First-principles data

Crystal & Space group & System & Theory & Remark & Result & observed \\
\hline
In$_2$Al$_2$SbAs$_3$ & P$\bar{4}$m2, #115 & +1.5% uniaxial strain along [001] & HSE06 hybrid DFT & - & lowest optical phonon frequency at Γ (imaginary shown as negative) 41.88 cm^-1 & - \\
CaAg2Se2 & P-3m1 & - & r2SCAN meta-GGA & - & lowest optical phonon frequency at Γ (imaginary shown as negative) 66.51 cm^-1 & - \\
magnesium scandium hafnium nitride (MgSc$_2$HfN$_4$) & P2/m, #10 & - & MS0 & - & volume 11.3 Å³/atom & - \\
Ag$_2$ZnSiO$_4$ & Pc, #7 & -1.5% biaxial strain in the (001) plane & GGA-PBEsol & - & lowest optical phonon frequency at Γ (imaginary shown as negative) 38.73 cm^-1 & - \\
MgMn4Sn & F-43m & - & r2SCAN meta-GGA & - & lattice constant a 6.803 Å; density ρ 7.654 g/cc; mean nearest-neighbour (NN) spacing 2.541 Å; average distance between Mn and its 6 nearest neighbours 2.405 Å & - \\
Lu2RhNi3 & R-3m & - & r2SCAN+rVV10 & - & heat of formation -0.58 eV per atom & - \\
cesium potassium lithium sulfide (CsKLi$_2$S$_2$) & P4mm, #99 & on the lattice of CsKLi2Se2 & r2SCAN meta-GGA & - & mean nearest-neighbour (NN) spacing 2.846 Å; average of the 4 shortest interatomic distances from the S site 2.608 Å & - \\
cadmium mercury zinc telluride (Cd$_3$HgZn$_2$Te$_6$) & Cm, #8 & +2% biaxial strain in the (100) plane & r2SCAN meta-GGA & - & volume 33.4 Å³/atom & - \\
Hf$_2$Zr$_2$Se$_3$S$_2$Te$_3$ & Pm, #6 & - & r2SCAN+D3(BJ) & - & average distance between S and its 3 nearest neighbours 2.550 Å; average distance between Se and its 3 nearest neighbours 2.685 Å & - \\
wurtzite MgTe & - & -3% uniaxial strain along [11-20] & r2SCAN meta-GGA & without LO-TO splitting & highest optical phonon frequency at Γ 270 cm^-1 & - \\
antifluorite Li$_2$O & - & - & AFQMC & - & atomisation energy per atom 4.031 eV per atom & cohesive energy 275.99 kcal/mol (single crystal, 0 K) \\
NaCdTeI & R3m, #160 & - & HSE06 hybrid DFT & - & computed minimum direct band gap 2.177 eV & - \\